First-principles data

formula  space group  method  remark  ΔE_mix vs. I4/mmm Ba2SeH2 and I4/mmm Ba2SH2 [meV atom⁻¹]
Ba4SeSH4  Cmmm  MS2  doubtful: it includes the strain energy of another functional's geometry  3.544